Compound; Space group; Case; Functional; Remark; Result
KP; P212121; -; r2SCAN+rVV10 and r2SCAN; signs depend on the cell's orientation; "piezo constant e14 0.08 C/m2; piezo constant e25 0.26 C/m2; piezo constant e36 -0.10 C/m2"
TiAs₂O₇; C2/c; T/K = 300; r²SCAN; -; "100 × F_cubic/F_harmonic at classical thermal displacements 15; four-phonon share of heat-carrying phonon scattering in per cent 10; percent of lattice heat conduction due to interband phonon tunneling 7"
CaSnV₂O₈; C2/m; T/K = 600; r²SCAN; -; "50% quantile of the κL-weighted phonon frequency distribution for a 100 nm grain size 74 cm^-1; 90% quantile of the κL-weighted phonon frequency distribution for a 100 nm grain size 355 cm^-1"
CsGeI₃; R3m; -; r2SCAN and r2SCAN+rVV10; -; maximum polar-mode LO frequency ωLO 169 cm^-1
NbV2O6; P1; at 300 K; r2SCAN+U; -; "median MFP of heat-carrying phonons 40 nm; median heat-carrier speed 3.7 km/s; median relaxation time of heat-carrying phonons 9.8 ps"
MgCdTe2; R3m; -; r2SCAN with spin–orbit coupling; -; undoped electrical conductivity over relaxation time at 900 K 0.00016 ×10¹⁸ per Ω m s
NiTi₂S₄; C2/m; -; r²SCAN; -; "average phonon frequency of the Ni atoms 133 cm^-1; average phonon frequency of the Ti atoms 200 cm^-1; average phonon frequency of the S atoms 274 cm^-1"
Hf4C3; R-3m; -; r²SCAN; -; "per cent change in a-axis length for a unit-cell volume change of 1 per cent 0.31; % change in c per 1% change in cell volume 0.38"